Calculations on an isolated pair of neutral Be and Si atoms (lowest electronic state found, relative to the separate atoms) with scalar-relativistic CCSD(T) (remark: not checked against measurements) yield a V(r = 0.05 Å) of 11512.6 eV, a V(r = 0.07 Å) of 7364.3 eV, a V(r = 0.1 Å) of 4395.4 eV, a V(r = 0.125 Å) of 3091.5 eV, a V(r = 0.15 Å) of 2280.4 eV and a V(r = 0.2 Å) of 1381.1 eV.
With ωB97M-V//ωB97X-D3(BJ), we obtain for gaseous HfCpF3 (name: (cyclopentadienyl)trifluorohafnium) a ΔE for cation relaxation from the neutral equilibrium structure of -0.49 eV.
With transition-state theory on ωB97M-V//r²SCAN+rVV10, we obtain for the reaction C2H5O* + H2 → EtOH + H* at a full inhibitor layer of ethanol (bound by EtOH + OH* → C2H5O* + H2O; 3.4 per nm²) on OH-terminated amorphous SiO2 (4.1 OH nm⁻²) (1.45 nm² supercell, gas pressure 10 Pa) (remark: r2SCAN+rVV10 missed its lab check on layers' densities and losses; one patch of a glass that a learned potential made; the saddle covers only part of the step; the slab has a lower form) an Arrhenius activation energy for reaction from the adsorbed state (250 °C) of 2.36 eV, a log k (base 10, k in s⁻¹) for the surface reaction from the adsorbed state at 250 °C of -12.6, a base-10 logarithm of the reverse rate coefficient in s⁻¹ at 250 °C of -0.9 and a log10 of the reaction probability at 250 °C of -24.6.
With rev-vdW-DF2, we obtain for W_3 on clean β-Si3N4(0001) (unreacted with the surface) (remark: the same calculation in r2SCAN+rVV10 missed its lab check; the surface is metastable, as it has a lower form) an energy of the heaped or upright form less the flat-lying form of 0.59 eV.
With r²SCAN+rVV10, we obtain for the reaction Br(g) → Br(surface) on Br-covered RuAl(110) at a coverage of 16.0 Br atoms/nm², starting from the clean surface (surface area of 1.00 nm² per cell) (remark: this method missed its lab check; a rebuilt layer, which a real surface needn't reach; r2SCAN+rVV10's magnetism here may be an artefact) a mean energy of reaction for building up this coverage from zero of -2.67 eV.
Calculations on a single Rh adatom at an A step (with a square microfacet) of Ru(0001) with transition-state theory on r²SCAN+rVV10 with PBEsol's prefactor (remark: this method missed its lab check on barriers; the slab's magnetism may be an artefact) yield a terrace hopping rate per path at 25 °C of 9200 s⁻¹, a terrace hopping rate per path at 100 °C of 490000 s⁻¹, a terrace hopping rate per path at 250 °C of 4.5e+07 s⁻¹ and a terrace hopping rate per path at 400 °C of 5.5e+08 s⁻¹.
With rev-vdW-DF2//r²SCAN+rVV10, we obtain for Ta(NtBu)(NEt2)3 adsorbed on amorphous InGaZnO4 with 6.9 OH per nm² (0.43 intact molecules per nm²) (remark: not checked against measurements; one small patch, and a learned potential made the glass; the surface is metastable, as it has a lower form; a bond of the surface opens) an energy of adsorption, negative when adsorption is favorable of -1.29 eV.
Calculations on Hf on Ge's site in diamond-cubic Ge [Fd-3m] with r2SCAN yield a number of unpaired electrons in the 0 charge state of 0.0, a number of unpaired electrons in the -1 charge state of 1 and a Hf site-projected magnetic moment inside the PAW augmentation sphere, defect charge -1 of 0.30 Bohr magnetons.